| Crystal | Space group | Theory | Lowest zone-centre optic mode frequency (negative when imaginary) [cm-1] |
|---|---|---|---|
| TaMoN2 | P-3m1 | PBEsol | 171.1 |